the reaction Cu(hfac)2(g) + 11 H2O2(g) → Cu(s) + 10 CO2(g) + 6 H2O(g) + 12 HF(g), hfac: hexafluoroacetylacetonate | ωB97M(2) with measured sublimation enthalpies (remark: the same calculation in ωB97M-V missed its lab check) | ΔH_298K for the reaction -41.83 eV
gas-to-solid reaction forming one W(s) from WCl5(g) and 5/2 CH3OH(g), with 5/2 HCHO(g) and 5 HCl(g) as by-products | ωB97M(2) with measured sublimation enthalpies (remark: the same calculation in ωB97M-V missed its lab check) | ΔH_298K for the reaction 2.70 eV
the reaction Ni(CH2CHCH2)2(g) + 2 SiH3CH3(g) → NiSi2(s) + 3 C2H4(g) + C2H2(g) + 4 H2(g) | ωB97M-V with measured sublimation enthalpies and rev-vdW-DF2's formation energy of the solid (remark: this method missed its lab check) | ΔH_298K for the reaction 1.38 eV
reaction Ru(CH2CHCHCH2)(PhEt)(g) + 4 CH3CH(CH3)OH(g) → Ru(s) + 4 CH3C(CH3)O(g) + 6 C2H4(g), PhEt: ethylbenzene | CCSD(T) with measured sublimation enthalpies | ΔH_298K for the reaction 3.62 eV
the reaction Ir(hfac)(CO)2(g) + 1/2 SiH(CH3)3(g) → Ir(s) + 1/2 Si(CH3)3(OC(CF3)(CHC(CF3)(O)))(g) + 1/2 Hhfac(g) + 2 CO(g), Hhfac: hexafluoroacetylacetone (enol), hfac: hexafluoroacetylacetonate | ωB97M(2) with measured sublimation enthalpies (remark: the same calculation in ωB97M-V missed its lab check) | ΔH_298K for the reaction 0.90 eV